Computed values

amorphous In-Zn oxide (In:Zn = 5:1), In atom (bonded to 6 O; 3.62 Å from the defect) at an O vacancy (charge +2; the missing O was bonded to 4 In; nearest metals In at 2.1 Å, In at 2.4 Å, In at 2.6 Å, In at 3.1 Å and In at 3.1 Å)
functional: DFT-r2SCAN
remark: not checked against measurements; a learned potential made the glass; without the cell's charged background, about 0.2 eV higher per unit of positive charge; with the core hole its sign may differ
initial-state In 1s binding-energy shift (relative to its element's mean in the defect-free film): -0.21 eV
initial-state In 1s binding-energy shift (relative to the same atom without the defect): -0.01 eV

amorphous In-Ga oxide (In:Ga = 3:1), In atom (bonded to 6 O; 2.60 Å from the defect) at interstitial H (charge +1; as a hydroxyl; nearest metals Ga at 2.5 Å, In at 2.5 Å, In at 2.6 Å, In at 2.6 Å and In at 3.1 Å)
functional: DFT-r2SCAN
remark: not checked against measurements; a learned potential made the glass; without the cell's charged background, about 0.2 eV higher per unit of positive charge; with the core hole its sign may differ
initial-state In 1s binding-energy shift (relative to its element's mean in the defect-free film): 0.07 eV
initial-state In 1s binding-energy shift (relative to the same atom without the defect): 0.09 eV

amorphous In-Ga-Zn oxide (In:Ga:Zn = 2:1:2), In atom (bonded to 5 O; 2.96 Å from the defect) at interstitial H (charge +1; as a hydroxyl; nearest metals In at 2.6 Å, In at 2.7 Å, Ga at 2.7 Å, In at 2.8 Å and In at 3.0 Å)
functional: DFT-r2SCAN
remark: not checked against measurements; a learned potential made the glass; without the cell's charged background, about 0.2 eV higher per unit of positive charge; with the core hole its sign may differ
initial-state In 1s binding-energy shift (relative to its element's mean in the defect-free film): -0.11 eV
initial-state In 1s binding-energy shift (relative to the same atom without the defect): 0.11 eV

amorphous indium-gallium oxide (1:2 In:Ga), In atom (bonded to 6 O; 4.00 Å from the defect) at an O vacancy (charge 0; the missing O was bonded to 3 In and 1 Ga; nearest metals In at 1.7 Å, Ga at 2.1 Å, In at 2.3 Å, In at 2.4 Å and Ga at 3.0 Å)
functional: DFT-r2SCAN
remark: not checked against measurements; a learned potential made the glass; with the core hole its sign may differ
initial-state In 1s binding-energy shift (relative to its element's mean in the defect-free film): 0.25 eV
initial-state In 1s binding-energy shift (relative to the same atom without the defect): 0.06 eV

a-InGaZnO (In:Ga:Zn = 10:1:1), In atom (bonded to 5 O; 3.65 Å from the defect) at interstitial H (charge +1; as a hydroxyl; nearest metals In at 2.8 Å, Zn at 2.8 Å, In at 2.9 Å, Ga at 3.4 Å and In at 3.7 Å)
functional: DFT-r2SCAN
remark: not checked against measurements; a learned potential made the glass; includes a lasting rearrangement of the glass; without the cell's charged background, about 0.2 eV higher per unit of positive charge; with the core hole its sign may differ
initial-state In 1s binding-energy shift (relative to its element's mean in the defect-free film): -0.35 eV
initial-state In 1s binding-energy shift (relative to the same atom without the defect): -0.09 eV

amorphous indium-zinc oxide (2:1 In:Zn), In atom (bonded to 5 O; 3.49 Å from the defect) at an O vacancy (charge +2; the missing O was bonded to 3 In; nearest metals In at 2.0 Å, In at 2.5 Å, In at 3.4 Å, In at 3.5 Å and In at 3.7 Å)
functional: DFT-r2SCAN
remark: not checked against measurements; a learned potential made the glass; without the cell's charged background, about 0.2 eV higher per unit of positive charge; with the core hole its sign may differ
initial-state In 1s binding-energy shift (relative to its element's mean in the defect-free film): -0.48 eV
initial-state In 1s binding-energy shift (relative to the same atom without the defect): -0.22 eV

a-InGaZnO (In:Ga:Zn = 3:1:1), In atom (bonded to 5 O; 2.75 Å from the defect) at interstitial H (charge +1; as a hydroxyl; nearest metals Zn at 2.3 Å, Zn at 2.5 Å, In at 2.6 Å, In at 2.8 Å and In at 2.8 Å)
functional: DFT-r2SCAN
remark: not checked against measurements; a learned potential made the glass; includes a lasting rearrangement of the glass; without the cell's charged background, about 0.2 eV higher per unit of positive charge; with the core hole its sign may differ
initial-state In 1s binding-energy shift (relative to its element's mean in the defect-free film): -0.03 eV
initial-state In 1s binding-energy shift (relative to the same atom without the defect): -0.33 eV

amorphous indium-zinc oxide (1:1 In:Zn), In atom (bonded to 5 O; 3.81 Å from the defect) at an O vacancy holding two H (charge 0; as two H on metals; the missing O was bonded to 3 In and 1 Zn; nearest metals Zn at 1.9 Å, In at 2.1 Å, In at 2.2 Å, In at 2.8 Å and In at 3.0 Å)
functional: DFT-r2SCAN
remark: not checked against measurements; a learned potential made the glass; with the core hole its sign may differ
initial-state In 1s binding-energy shift (relative to its element's mean in the defect-free film): 0.08 eV
initial-state In 1s binding-energy shift (relative to the same atom without the defect): 0.08 eV

amorphous InGaZnO4 (cooled at 3 K/ps), In atom (bonded to 6 O; 3.71 Å from the defect) at interstitial H (charge +1; as a hydroxyl; nearest metals Ga at 2.5 Å, In at 2.7 Å, Ga at 2.9 Å, In at 3.1 Å and Zn at 3.1 Å)
functional: DFT-r2SCAN
remark: not checked against measurements; a learned potential made the glass; without the cell's charged background, about 0.2 eV higher per unit of positive charge; with the core hole its sign may differ
initial-state In 1s binding-energy shift (relative to its element's mean in the defect-free film): 0.01 eV
initial-state In 1s binding-energy shift (relative to the same atom without the defect): 0.03 eV

amorphous indium-gallium oxide (2:1 In:Ga), In atom (neighbours O at 2.10, 2.10, 2.12, 2.24 and 2.26 Å; nearest metal Ga at 3.18 Å; 2.59 Å from the defect) at interstitial H (charge +1; as a hydroxyl; nearest metals In at 2.6 Å, In at 2.6 Å, In at 2.8 Å, Ga at 2.8 Å and Ga at 3.0 Å)
functional: DFT-r2SCAN
remark: not checked against measurements; a learned potential made the glass; without the cell's charged background, about 0.2 eV higher per unit of positive charge; with the core hole its sign may differ
initial-state In 1s binding-energy shift (relative to its element's mean in the defect-free film): 0.51 eV
initial-state In 1s binding-energy shift (relative to the same atom without the defect): 0.44 eV

a-InGaZnO (In:Ga:Zn = 3:2:1), In atom (bonded to 6 O; 3.95 Å from the defect) at an O vacancy holding one H (charge +1; as H on metal; the missing O was bonded to 1 In, 1 Ga and 1 Zn; nearest metals Ga at 1.8 Å, Zn at 1.9 Å, In at 2.3 Å, Ga at 3.2 Å and Ga at 3.5 Å)
functional: DFT-r2SCAN
remark: not checked against measurements; a learned potential made the glass; without the cell's charged background, about 0.2 eV higher per unit of positive charge; with the core hole its sign may differ
initial-state In 1s binding-energy shift (relative to its element's mean in the defect-free film): 0.23 eV
initial-state In 1s binding-energy shift (relative to the same atom without the defect): 0.20 eV

a-InGaZnO (In:Ga:Zn = 4:2:3), In atom (bonded to 5 O; 3.54 Å from the defect) at an O vacancy (charge 0; the missing O was bonded to 1 In, 1 Ga and 1 Zn; nearest metals Ga at 1.7 Å, Zn at 1.9 Å, In at 2.4 Å, Zn at 3.0 Å and Zn at 3.5 Å)
functional: DFT-r2SCAN
remark: not checked against measurements; a learned potential made the glass; with the core hole its sign may differ
initial-state In 1s binding-energy shift (relative to its element's mean in the defect-free film): -0.15 eV
initial-state In 1s binding-energy shift (relative to the same atom without the defect): -0.04 eV

amorphous In-Ga-Zn oxide (In:Ga:Zn = 1:2:1), In atom (bonded to 5 O; 3.29 Å from the defect) at an O vacancy holding one H (charge +1; as H on metal; the missing O was bonded to 2 In, 1 Ga and 1 Zn; nearest metals Zn at 2.0 Å, In at 2.2 Å, In at 2.3 Å, Ga at 2.5 Å and In at 3.3 Å)
functional: DFT-r2SCAN
remark: not checked against measurements; a learned potential made the glass; without the cell's charged background, about 0.2 eV higher per unit of positive charge; with the core hole its sign may differ
initial-state In 1s binding-energy shift (relative to its element's mean in the defect-free film): 0.31 eV
initial-state In 1s binding-energy shift (relative to the same atom without the defect): 0.17 eV

amorphous indium-gallium oxide (1:5 In:Ga), In atom (neighbours O at 2.11, 2.14, 2.17, 2.17, 2.20 and 2.35 Å; nearest metal Ga at 3.17 Å), quenched structure 8, no defects
functional: DFT-r2SCAN
remark: not checked against measurements; a learned potential made the glass
initial-state In 1s binding-energy shift (relative to its element's mean in the defect-free film): -0.31 eV

glassy In2O3, In atom (bonded to 5 O; to 6 O without the defect; 2.82 Å from the defect) at an O vacancy (charge 0; the missing O was bonded to 4 In; nearest metals In at 1.9 Å, In at 2.1 Å, In at 2.3 Å, In at 2.8 Å and In at 3.9 Å)
functional: DFT-r2SCAN
remark: not checked against measurements; a learned potential made the glass; the structure isn't a minimum in HSE06; it may ionize in a larger cell; with the core hole its sign may differ
initial-state In 1s binding-energy shift (relative to its element's mean in the defect-free film): -0.06 eV
initial-state In 1s binding-energy shift (relative to the same atom without the defect): -0.03 eV

a-InGaZnO (In:Ga:Zn = 2:3:1), In atom (bonded to 6 O; 3.70 Å from the defect) at an O vacancy holding two H (charge +2; as one H on metal and a hydroxyl; the missing O was bonded to 1 In and 2 Ga; nearest metals Ga at 1.9 Å, In at 2.1 Å, Ga at 2.5 Å, In at 3.1 Å and Ga at 3.5 Å)
functional: DFT-r2SCAN
remark: not checked against measurements; a learned potential made the glass; without the cell's charged background, about 0.2 eV higher per unit of positive charge; with the core hole its sign may differ
initial-state In 1s binding-energy shift (relative to its element's mean in the defect-free film): 0.43 eV
initial-state In 1s binding-energy shift (relative to the same atom without the defect): 0.34 eV